DFT-PBE run on niobium monophosphide in I4_1md, tetragonal, (110) surface, d_slab = 10.6 Å finished: electron work function = 3.99 eV
DFT-PBEsol run on zinc-blende indium monoarsenide, (110) surface, d_slab = 17.2 Å finished: E_vac − E_CBM = 4.46 eV; vs observed: electron affinity = 4.9 eV (single crystal, (110) face, photoelectric threshold minus gap)
DFT-PBEsol run on AlGa2PAs2 in I-4m2, tetragonal, (100) surface, d_slab = 5.9 Å finished: average nearest-neighbor distance ⟨dNN⟩ = 2.399 Å, height difference between the highest and lowest nuclei in the film = 4.505 Å, shortest interatomic contact = 2.350 Å
DFT-PBE run on InPt5P in P4/mmm, tetragonal, aluminum on the indium site, on 1 of 4 sublattice sites finished: energy of substitution = -1.16 eV
RPBE run on elemental tantalum in Im-3m, cubic, (110) surface, d_slab = 9.3 Å finished: electronic DOS in a window of about ±0.2 eV centered on the Fermi energy = 1.277 states/eV per atom
DFT-PBEsol run on rock-salt scandium monoantimonide, (001) surface, d_slab = 5.9 Å (remark: doubtful: it includes the strain energy of another functional's geometry) finished: specific surface energy = 0.65 J m-2
SevenNet-0 (machine-learned potential) run on AlGa2PSb2 in P3m1, trigonal, neutral vacant antimony site (next to 3 Al and 1 Ga), 24-atom supercell, referenced to the pure elements finished: ΔEf = 2.19 eV
PBE+D3(BJ) run on CdPbI4 in P3m1, trigonal, neutral vacant iodine site (site 1 of 4), periodic cell with 24 atoms finished: total magnetization of the cell = 1 μ_B, largest local magnetic moment (spin contribution) = 0.133 μ_B
DFT-PBE run on HfTiCN in R3m, rhombohedral, neutral hafnium-on-titanium antisite, periodic cell with 28 atoms finished: electronic DOS in a window of about ±0.4 eV centered on the Fermi energy = 0.288 states/eV per atom
MS2 run on Zn, (10-10) film, about 11 Å thick, with Pb for the outermost Zn finished: electron work function = 3.73 eV
DFT-HSE06 run on Pb2SnTiO6 in I4/m, (100) surface, 11.4 Å film finished: VBM depth below vacuum = 6.69 eV
DFT (LDA) run on ordered In0.5GaAl0.5O3 in R3, rhombohedral, neutral aluminum-on-indium antisite, periodic cell with 40 atoms finished: calculated maximum gap around the Fermi energy = 2.542 eV, calculated highest occupied to lowest unoccupied eigenvalue gap = 2.542 eV
DFT-PBEsol run on cesium silicofluoride in Fm-3m, cubic, (110) surface, d_slab = 9.4 Å finished: VBM depth below vacuum = 7.83 eV
PET-OMat-S (machine-learned potential) run on ordered CuIn0.5Al1.5 in Fmm2, orthorhombic finished: Hill shear modulus = 21.41 GPa, modulus of elasticity (Hill average) = 59.13 GPa, Poisson's ratio (Voigt–Reuss–Hill average) = 0.381, longitudinal sound velocity vl (polycrystalline) = 4.487 km/s, isotropic aggregate VS = 1.970 km/s, Debye temperature from elastic constants = 261.7 K
PW91 run on GeSi4 in R-3m, neutral Si vacancy (site 2 of 4), 30-atom cell finished: calculated highest occupied to lowest unoccupied eigenvalue gap = 0.000 eV
HSEsol run on SnPb4S4Se in I4mm, tetragonal, (100) surface, d_slab = 6.4 Å finished: E_vac − E_CBM = 3.98 eV
r2SCAN+rVV10 run on Hf4CN in Cmmm, orthorhombic, (010) surface, d_slab = 15.2 Å finished: electronic DOS in a window of about ±0.2 eV centered on the Fermi energy = 0.561 states/eV per atom
DFT-r2SCAN run on Al3Ru2 in I4/mmm, tetragonal finished: mean atomic volume = 13.5 Å³/atom
SevenNet-0 (machine-learned potential) run on Ta2Ag3NaSb2O12 in R3, rhombohedral finished: Hill shear modulus = 72.42 GPa, modulus of elasticity (Hill average) = 190.1 GPa, highest Γ-point phonon frequency of the simulation cell = 845.9 cm^-1, mixing energy relative to Ag2TaSbO6 and Na2TaSbO6 in the R-3 structure = -0.386 meV per atom, Poisson's ratio (Voigt–Reuss–Hill average) = 0.312, longitudinal sound velocity vl (polycrystalline) = 5.870 km/s
DFT-HSE06 run on spinel ZnGa2O4 in Fd-3m, neutral Ga-on-Zn antisite, 28-atom cell finished: calculated maximum gap around the Fermi energy = 3.576 eV, calculated highest occupied to lowest unoccupied eigenvalue gap = 0.000 eV
DFT-PBEsol run on molybdenum diphosphide in C2/m, monoclinic, (100) surface, d_slab = 14.7 Å finished: electron work function = 4.65 eV
DFT-PBE run on AlZr3, thin film exposing the (111) face, around 8 angstroms thick, outermost aluminum swapped out for thallium finished: electron work function = 4.08 eV
BLYP run on WMoGeSi3 in P4mm, neutral Si-on-Ge antisite, 24-atom cell, from the pure elements (remark: doubtful: it includes the strain energy of another functional's geometry) finished: ΔEf = -0.86 eV
DFT-PBEsol run on GaAlNAs in R3m, (11-20) surface, 5.4 Å film finished: specific surface energy = 0.58 J m-2
DFT (LDA) run on tetragonal BaO2 in I4/mmm, (001) surface, 6.9 Å film finished: VBM depth below vacuum = 4.73 eV
PET-OMat-S (machine-learned potential) run on ordered Si0.25Ge0.75 in P-4m2, tetragonal finished: Debye temperature from elastic constants = 380.4 K
DFT-PBEsol run on copper monoxide in P4_2/mmc, tetragonal, (101) surface, d_slab = 10.1 Å finished: electronic DOS in a window of about ±0.2 eV centered on the Fermi energy = 0.593 states/eV per atom
DFT-PBEsol run on NiAs-type zirconium monotelluride, (10-10) surface, d_slab = 9.6 Å finished: average nearest-neighbor distance ⟨dNN⟩ = 2.800 Å, height difference between the highest and lowest nuclei in the film = 8.604 Å, shortest interatomic contact = 2.720 Å
DFT-PBEsol run on Al6As3SbP2 in Cm, monoclinic, neutral antimony-on-aluminum antisite (site 2 of 4), 36-atom supercell, referenced to the pure elements finished: ΔEf = 2.31 eV
DFT (LDA) run on Pd3Ni in C2/c, (001) surface, 6.6 Å film finished: electron work function = 5.54 eV
PET-MAD-S 1.6 (machine-learned potential) run on PdAg3 in Pm-3m, cubic finished: Debye temperature from elastic constants = 222.8 K
DFT-PBE run on Al4CuCdO8 in F-43m, cubic (remark: doubtful) finished: electronic DOS in a window of about ±0.4 eV centered on the Fermi energy = 0.244 states/eV per atom, spin polarisation of the electronic states near the Fermi level = -76.85 %